{"formula": "InGa3As2P2", "sg": "Pm, monoclinic", "xc": "DFT (PBEsol)", "mean P–neighbor distance (4 nearest neighbors) [Å]": 2.418}
{"formula": "In2GaAsPSb", "sg": "Pc, monoclinic", "case": "superlattice, 2/2 stacking", "xc": "DFT (PBEsol)", "mean P–neighbor distance (4 nearest neighbors) [Å]": 2.510, "mean As–neighbor distance (4 nearest neighbors) [Å]": 2.591}